At the PBEsol level, Cd replacing Cu (CdCu) in monoclinic Cu2Cr3TaS8 (space group P2/m) (1 in 4) (remark: not the ground state) shows a N(E) within ~0.4 eV of E_F of 0.259 states/eV per atom, a spin polarisation near the Fermi level of 2.91 %, a cell spin magnetic moment of 16.99 Bohr magnetons and a maximum site-projected spin moment of 2.694 Bohr magnetons.
According to r2SCAN, a neutral H interstitial in Ag2SnSb (space group P21/m) (32-atom cell) has a N(E) within ~0.4 eV of E_F of 0.342 states/eV per atom.
According to LDA, B2 PdCu (space group Pm-3m) has a N(E) within ~0.4 eV of E_F of 1.189 states/eV per atom.
At the PBEsol level, Ni replacing Rh (NiRh) in tetragonal LaMnRhGe2 (space group I-4m2) (1 in 6) shows a N(E) within ~0.4 eV of E_F of 0.697 states/eV per atom, a spin polarisation near the Fermi level of 4.28 %, a cell spin magnetic moment of 0.638 Bohr magnetons and a maximum site-projected spin moment of 2.800 Bohr magnetons.
At the vdW-DF-cx level, tetragonal ScZrRuGa (space group P4mm) shows a N(E) within ~0.4 eV of E_F of 0.430 states/eV per atom.
At the rMS-RPBEl level, Ni replacing Cr (NiCr) in cubic W3Cr (space group Fm-3m) (1 in 8) shows a N(E) within ~0.4 eV of E_F of 0.579 states/eV per atom.
At the rVV10 level, monoclinic MoBr2Cl2 (space group C2/m) shows a N(E) within ~0.4 eV of E_F of 0.428 states/eV per atom, a spin polarisation near the Fermi level of 58.50 %, an arithmetic mean of the Voigt and Reuss shear moduli of 11.09 GPa, a Hill Young's modulus E_H of 29.02 GPa, a highest Gamma-point phonon wavenumber of the calculated cell of 352.3 cm⁻¹ and a maximum site-projected spin moment of 0.686 Bohr magnetons.
At the AM05 level, Ga substituting for Sn in PdAu2Sn3 (space group R-3c) (8.33% Ga) shows a N(E) within ~0.4 eV of E_F of 0.366 states/eV per atom.